When the gas-phase reaction Al(C2H5)2Cp → Al(C2H5)Cp + C2H5 is calculated with a collision-limit estimate on ωB97M-V//PBE0-D3(BJ) with Lindemann falloff (remark: not checked against measurements), the log10 of an upper bound on the rate constant in s⁻¹ (300 °C, in 100 Pa of N2) is -8.1.

We ran DLPNO-CCSD(T)/CBS//B3LYP-D4 plus ωB97M-V/SMD solvation on the aqueous cleavage of the Si-Cl bond of Si(SiH3)3-Cl (a cluster model of silicon after a halogen's etch) by NH3 (3 further explicit waters, etchant at 1 mol/L, associative path) (remark: this method missed its lab check; no saddle was found, so a constrained structure stands in for it) and found that its Gibbs energy of the second transition state relative to the separated reactants (Si-Cl breaks, 25 °C) is 54.7 kJ/mol.

We ran LDA on r²SCAN+rVV10 geometries on Gd impurity replacing Hf at the 180° DW on (010) in the polar o-phase (Pca2_1) of HfO2 (with the tetragonal pattern reversed and the polar layers in register, which is locally Pbca, charge -1, defect at (0, 0, 0) of the non-polar parent's cell, one defect per 53 Å² of wall, wall moving with oxygen staying in its cation tetrahedron) (remark: not checked against measurements) and found that its barrier for the same area of wall without the defect is 1.975 eV.

We ran RPBE on r²SCAN+rVV10 geometries on a shorted capacitor of polar (Pca21) Hf0.5Zr0.5O2 (001) between Ta(110) electrodes (8 cation planes thick, ordered alloy, bcc Ta strained to fit the film, abrupt single-domain model, polarization counted from cubic fluorite) (remark: the same calculation in HSE06 missed its lab check) and found that its electron barrier (interface that the polarization points away from) is 1.06 eV, its electron barrier (interface that the polarization points toward) is 1.41 eV, its hole barrier (interface that the polarization points away from) is 3.11 eV and its hole barrier (interface that the polarization points toward) is 2.76 eV.

When gaseous SO2Cl2 (name: sulfuryl chloride) is calculated with CCSD(T)//ωB97X-D3(BJ) (remark: not checked against measurements), the vertical ionization energy is 12.39 eV, the adiabatic ionization energy is 11.92 eV, the vertical electron affinity is 0.79 eV and the anion vertical detachment energy is 4.19 eV.

We ran r²SCAN+rVV10//rev-vdW-DF2 on cyclo-CH(SiH)CHCHCHCH/CoSi(100) (Co/Si termination) (remark: the same calculation in rev-vdW-DF2 missed its lab check; the slab's lower magnetic state isn't used) and found that its formation energy (against SiH4(g), CH4(g) and H2(g)) is 4.45 eV.

We ran r²SCAN on wurtzite-structure GaN containing 25 at.% magnesium and 25 at.% germanium relative to total cations (zero external stress, random alloy modelled by one Ga24Mg12Ge12N48 SQS) (remark: not checked against measurements) and found that its lattice constant a is 3.215 Å and its lattice constant c is 5.192 Å.

When a N monovacancy paired with a C substitutional on N (V_N–C_N) in wurtzite aluminium nitride (#186) (charge +1, spin 1/2, about Cs symmetry, nucleus: Al with 3 N at 1.84 to 1.90 Å, 3.42 Å from the atom with the most spin) is calculated with DD-PBE0 on HSE06 geometries (remark: the isotropic part lacks core polarization), the isotropic ²⁷Al hyperfine coupling a is 43.9 MHz and the axial ²⁷Al hyperfine coupling b (A∥ = a + 2b) is 7.90 MHz.

We ran r²SCAN on r²SCAN+rVV10 geometries on an O atom (in H2O2; bonded to H and O; donating an H bond to O) of reacted O3 (split into H2O2 (with H2 from the slab, on Ru) and O (on Ru)) on Ru(0001) with one fcc-bound H atom per top-layer Ru atom (surface concentration Γ = 0.99 nm⁻²) (remark: other products may be lower) and found that its Bader charge of O (ground state) is -0.61 e, its Bader charge of O (with the core hole, counting its charge) is -0.49 e and its adsorbate's gain of Bader electrons with the core hole (which overstates the charge transfer) is 0.80.

When an O atom (of a hydroxyl; neighbours In at 2.19 Å (which has 5 O), In at 2.34 Å (6 O), In at 2.37 Å (6 O); H at 0.992 Å; 0.99 Å from the defect) at interstitial H (charge -1; as a hydroxyl; nearest metals In at 2.6 Å, In at 2.7 Å, In at 3.0 Å, In at 3.2 Å and In at 3.2 Å) in amorphous-phase In2O3 is calculated with HSE06 on r²SCAN geometries (remark: such values missed their lab check; a learned potential made the glass; it may ionize in a larger cell; metals trap two of the electrons, and in HSE06 such forms are almost never as stable as charge +1; includes a lasting rearrangement of the glass; the sign means little, as η is near 1), the quadrupole coupling C_Q of ¹⁷O is 4.73 MHz and the field-gradient asymmetry η is 0.96.

We ran transition-state theory on optB88-vdW//r²SCAN+rVV10 on the reaction Mo(PhEt)2 → Mo(PhEt)* + PhEt (Mo(PhEt)2 = bis(ethylbenzene)molybdenum) on amorphous SiO2 with 4.1 OH per 100 Å² of surface (cell footprint 1.45 nm², gas pressure set to 10 Pa) (remark: r2SCAN+rVV10 missed its lab check on sticking probabilities; a lower path may exist; from a constrained structure, not a true saddle; one patch of a glass that a learned potential made; the slab has a lower form; with estimated vibrations) and found that its log10 of the net rate per site in s⁻¹, ignoring competing reactions (150 °C) is -15.4, its log10 of the net rate per site in s⁻¹, ignoring competing reactions (250 °C) is -11.2, its log10 of the net rate per site in s⁻¹, ignoring competing reactions (350 °C) is -9.5 and its log10 of the net rate per site in s⁻¹, ignoring competing reactions (450 °C) is -8.4.

We ran r²SCAN-D4/SMD//B3LYP-D4 on the aqueous cleavage of the Si-N bond of Si(OH)3-NHSiH3 (a cluster model of silicon nitride) by water (helped by NH4⁺) (3 further explicit waters, etchant at 1 mol/L, associative path) (remark: this method missed its lab check) and found that its Gibbs energy of the product complex relative to the separated reactants (25 °C) is -17.6 kJ/mol.

We ran a collision-limit estimate on ωB97M(2)//PBE0-D3(BJ) on the gas-phase reaction Cu(nacnac)(py) → Cu(nacnac) + pyridine (nacnac: N,N'-dimethyl-2,4-pentanediiminato, py: pyridine) (remark: not checked against measurements) and found that its log10 of an upper bound on the high-pressure rate constant in s⁻¹ (200 °C) is 7.2, its log10 of an upper bound on the high-pressure rate constant in s⁻¹ (300 °C) is 9.2 and its log10 of an upper bound on the high-pressure rate constant in s⁻¹ (400 °C) is 10.5.

We ran one-shot HSE06 on r²SCAN+rVV10 orbitals and geometries on a free-standing (201) film of 8 cation layers cut from antipolar orthorhombic (Pbca) ZrO2 (indexed on a 10.1 × 5.3 × 5.1 Å cell, bare) (remark: not checked against measurements; the k-mesh can miss a band edge) and found that its electron affinity (from the bulk band edge, mean of both faces) is 1.59 eV.

When C2(ads) → 2 C(ads) on CoSi2(111) (Si termination) is calculated with rev-vdW-DF2 (remark: not checked against measurements; the surface itself rearranges), the reaction energy (each species adsorbed separately) is 1.54 eV.

When an S vacancy near the interface of amorphous Al2O3 on monolayer MoS2 (1.5 Å into the monolayer MoS2 from interface 2, at a site bonded to 3 Mo, Fermi level at the VBM of monolayer MoS2, against orthorhombic S8) is calculated with r²SCAN+rVV10 (remark: one site in one model; not checked against measurements), the formation energy (charge 0) is 3.02 eV and the formation energy (charge -2) is 6.23 eV.

We ran r²SCAN on an O vacancy with one extra F atom near the interface between (001)-oriented bixbyite In2O3 and an amorphous Al2O3 overlayer (in bixbyite In2O3, 4.7 Å from interface 1) (remark: one site in one model; not checked against measurements) and found that its binding energy (positive if bound) relative to a free F atom (charge +1 before and after) is 6.03 eV, its binding energy (positive if bound) relative to a free F atom (Fermi level at the VBM of bixbyite In2O3) is 4.28 eV, its binding energy (positive if bound) relative to a free F atom (Fermi level at mid-gap of bixbyite In2O3) is 5.11 eV and its binding energy (positive if bound) relative to a free F atom (Fermi level at the CBM of bixbyite In2O3) is 5.95 eV.

When pentanenitrile adsorbed on amorphous Al2O3 with 7.2 OH per 100 Å² of surface (1.11 nm² periodic slab model) is calculated with transition-state theory on HSE06-D3(BJ)//r²SCAN+rVV10 (remark: not checked against measurements; one patch of a glass that a learned potential made; the slab has a lower form), the Arrhenius activation energy of molecular desorption (250 °C) is 1.06 eV, the log10 of the rate constant of molecular desorption in s⁻¹ (150 °C) is 5.1, the log10 of the rate constant of molecular desorption in s⁻¹ (250 °C) is 7.5, the log10 of the rate constant of molecular desorption in s⁻¹ (350 °C) is 9.1 and the log10 of the rate constant of molecular desorption in s⁻¹ (450 °C) is 10.3.

When a Cl substitutional on O (Cl_O) in tetragonal perovskite barium metatitanate (Wyckoff 1b site, 2-fold coordinated by Ti, mean neighbour distance 2.05 Å) is calculated with HSE (remark: the perfect host is probably unstable at 0 K; the host's gap is unsure; this method missed its lab check), the transition level above valence band (+1/0) is 3.18 eV and the transition level below conduction band (+1/0) is 0.19 eV.

When LuAlB4 (Cmmm) (r2SCAN structure, axes c < a < b) is calculated with r²SCAN with spin–orbit coupling + Boltzmann transport with a constant mean free path (remark: the same calculation in r2SCAN missed its lab check; so anisotropic that a polycrystal's value can lie far from the mean), the ordinary weak-field Hall coefficient at 295 K (negative if electron-like) (field along a) is -4.06 ×10⁻¹⁰ m³/C, the ordinary weak-field Hall coefficient at 295 K (negative if electron-like) (field along b) is 3.92 ×10⁻¹⁰ m³/C, the ordinary weak-field Hall coefficient at 295 K (negative if electron-like) (field along c) is -3.06 ×10⁻¹⁰ m³/C and the ordinary weak-field Hall coefficient at 295 K (negative if electron-like) (averaged over directions) is -1.06 ×10⁻¹⁰ m³/C.

When the reaction [C5H7O2]* + Ru(EtCp)(NC4H4) → EtCp* + [C5H7O2]Ru(NC4H4) (Ru(EtCp)(NC4H4) = (ethylcyclopentadienyl)(pyrrolyl)ruthenium) at a full inhibitor layer of acetylacetone (enol) (bound by Hacac + NH2* → C5H7O2* + NH3; 3.4 per nm²), less one molecule per cell, on NH2/NH-terminated amorphous Si3N4 (4.3 NH2/nm², 4.3 NH/nm²) (cell footprint 1.16 nm², gas pressure set to 10 Pa) is calculated with transition-state theory on optB88-vdW//r²SCAN+rVV10 (remark: not checked against measurements; from a constrained structure, not a true saddle; its edge-sharing tetrahedra may be unusually reactive; one patch of a glass that a learned potential made; the slab has a lower form; with estimated vibrations), the log10 of the rate constant of the reaction from the adsorbed state in s⁻¹ (250 °C) is -47.3.

We ran LDA on a 7-layer stack of MoS2 in AbA BcB CaC AbA BcB CaC AbA stacking (sites lettered from the bottom, anions in capitals) (remark: not checked against measurements) and found that its lattice constant (fixed at the lone layer's) is 3.120 Å, its electrostatic potential step (vacuum above minus below) is -500.2 mV and its out-of-plane 2D polarization (positive upward) is -4.429 pC/m.

When a free pair of neutral fluorine and chromium atoms (most stable electronic state found) is calculated with scalar-relativistic r²SCAN, the highest occupied orbital energy (1.5 Å apart) is -4.54 eV.

We ran HSE06 on r²SCAN+rVV10 geometries on the polar Pca2₁ phase of HfO2 with 3.12 cat.% Ca and compensating vacancies on 1.56% of O sites ((111) film, -3% biaxial strain, one Hf31CaO63 SQS, lowest-barrier unconstrained switching path found, 32 f.u.) (remark: not checked against measurements; the path passes a structure below both polar states) and found that its switching barrier is 24.3 meV per formula unit.